First-principles data

Sc4PtAu3Sn3Sb [R3m] by r2SCAN+rVV10 → E_f -0.95 eV atom⁻¹
orthorhombic Cu2BeSiS4 [Pmn2_1, No. 31], temperature: 300 by Boltzmann equation in r2SCAN → isotropic average of the lattice thermal conductivity at room temperature at the r2SCAN level 9.66 W m⁻¹ K⁻¹, minimum over directions of the lattice thermal conductivity κl at room temperature from r2SCAN Boltzmann transport 8.37 W m⁻¹ K⁻¹, anisotropy factor κ_lat(max)/κ_lat(min) at room temperature from the BTE with the r2SCAN meta-GGA 1.26, mode-averaged phonon linewidth normalized by frequency at room temperature with the r2SCAN meta-GGA 1.9 %, r2SCAN BTE coherent share of κ_lat at room temperature 1.81 %
cubic HfTi3W2Al2 [Pn-3m, No. 224] by PBEsol → density ρ 9.48 g/cm³, energy relative to the most stable decomposition products 100 meV per atom, total density of states (TDOS) at EF 0.65 per eV per atom
Ba2Pb3O8 [C2/m] by r²SCAN → density ρ 7.37 g/cm³, energy relative to the most stable decomposition products 2 meV per atom, crystal binding energy relative to isolated atoms 4.40 eV atom⁻¹
triclinic YBiB15C11N15H26Te3 [P1, No. 1] by r2SCAN+rVV10 → calculated band gap Eg 1.54 eV
monoclinic Ti3Po2O10 [C2/c, No. 15] by r²SCAN → volume per atom 11.9 Å³/atom
rock-salt TiC by a learned potential, Reuss's bound at 300 K, on a structure that the potential relaxed and DFT didn't → KR (300 K, MLIP) 257.8 GPa [lab value: bulk modulus = 242 GPa (cubic, polycrystal, 293 K)]
triclinic Hg3V2O6 [P-1, No. 2] by HSE06 with spin-orbit coupling where it matters, averaged at 300 K, over all directions → avg. mh* at the HSE06 level 0.44 mₑ
Ba3PbS4 [Pm-3m] by r2SCAN+rVV10 → density ρ 5.00 g/cm³, energy relative to the most stable decomposition products 17 meV per atom, crystal binding energy relative to isolated atoms 4.75 eV atom⁻¹
rhombohedral FeAl(BO3)2 [R32, No. 155] by r2SCAN+U → density ρ 3.93 g/cm³, energy relative to the most stable decomposition products 7 meV per atom
orthorhombic AgB3O5 [Pna2_1, No. 33] by r²SCAN → modulus of rigidity 38 GPa, Young's modulus 93 GPa
LiBi3S5 [C2/m], (10-1) surface by r2SCAN+rVV10 (remark: may be polar) → surface energy σ 0.54 J/m^2